Formula & Space group & Case & Theory & Theoretical bandgap energy [eV] \\
\hline
ilmenite TiFeO3 & R-3 & - & DFT-PBE & 0.00 \\
trigonal Mn2BiBr & P3m1, #156 & in the Mn2BiCl lattice & DFT (r2SCAN) & 0.55 \\
monoclinic MoIrGe2 & P2_1, #4 & under biaxial strain of -2.4% in the (001) plane, other dimensions fixed & DFT-PBE & 0.00 \\
CdPb3O4 & - & sheet, +2.4% biaxial strain in its plane & HSE06@PBE & 2.52 \\